Computed values

Task: estimate the HSE06-D3(BJ)//r²SCAN+rVV10 result for the etch step (*Ge)(*Si)(*SiCl)SiCl + Cl2(g) → (*Si)(*SiCl)SiCl2 + *GeCl (Cl2 breaking the Si-Ge back bond; Ge in place of one of the site's Si neighbours) on Cl/Si(100)-(2×1) with Cl-Si-Si-Cl dimers (1.18 nm² surface cell) (remark: its k-points omit Γ, so the gap may be too wide).
Answer: theoretical electronic band gap of the thin slab prior to the step, with surface states included 1.95 eV, highest occupied orbital energy of the initial slab on the absolute vacuum scale -6.48 eV, pre-reaction lowest unoccupied energy level of the slab with respect to vacuum -4.53 eV, theoretical E<sub>g</sub> (thin slab with surface states, after the step, any gaseous product desorbed) 2.05 eV, E<sub>HOMO</sub> of the reacted slab (E<sub>vac</sub> = 0, any gas product removed) -6.58 eV and vacuum-referenced energy of the slab's lowest unoccupied state after reaction and desorption of any volatile product -4.53 eV

Task: estimate the r²SCAN+rVV10 result for the reaction O-H* + O-B(NMe2)2* → (O)2B(NMe2)* + HNMe2 (later ligand exchange; following O-H* + B(NMe2)3 → O-B(NMe2)2* + HNMe2; the grafted B is bonded to one O of the surface) on a-SiO<sub>2</sub> (4.1 OH/nm²) (1.45 nm² supercell) (remark: one patch of a glass that a learned potential made).
Answer: theoretical thin-slab band gap with surface states for the starting surface 3.63 eV, theoretical band gap of the thin slab at the transition state (surface states included) 4.36 eV and theoretical post-reaction bandgap of the thin slab with surface states included and any volatile product desorbed 4.13 eV

Q: What does HSE06-D3(BJ)//r²SCAN+rVV10 give for the etch step (*Ge)2(*GeI)GeI + HCl(g) → (*Ge)2GeICl + *GeHI (HCl breaking the Ge-Ge dimer bond) on I/Ge(100)-(2×1) with I-Ge-Ge-I dimers (1.28 nm² surface cell) (remark: its k-points omit Γ, so the gap may be too wide)?
A: The theoretical electronic band gap of the thin slab prior to the step, with surface states included is 1.51 eV, the highest occupied orbital energy of the initial slab on the absolute vacuum scale is -5.81 eV, the pre-reaction lowest unoccupied energy level of the slab with respect to vacuum is -4.30 eV, the theoretical thin-slab band gap including surface states at the transition state is 1.29 eV and the theoretical electronic gap of the thin slab model with surface-bound products, counting surface states is 1.48 eV.